| Formula | System | Functional | Remark | Result |
|---|---|---|---|---|
| TiN(001)/m-HfO2(010)/TiN(001) (+7.5 O/nm²) | Ti atom (bonded to 6 N at 1.96 to 2.34 Å; bonded to the added N; 0.3 Å into the electrode from the electrode's outer plane) at N on O's site (1.5 Å into the monoclinic HfO2(010) from the electrode's outer plane) in a stack | r2SCAN ΔSCF | atoms' shifts narrowly missed their lab check; one small model of the interface; includes a wider rearrangement of the stack | E_B(Ti 2p, with defect) − E_B(Ti 2p, same atom without defect) -0.63 eV |
| 4H-SiC | Be–Ti defect pair (Be_Si–Ti_Si), 4H polytype, charge -2, on the Si site with 4 C at 1.89 to 1.90 Å and the Si site with 4 C at 1.88 to 1.89 Å, atom: Ti with 4 C at 1.93 to 2.09 Å, part of the defect | HSE06 ΔSCF on r2SCAN geometries | such values missed their lab check, which had only other elements | ΔE_B(Ti 2p) relative to Ti_Si (q = 0) -1.09 eV |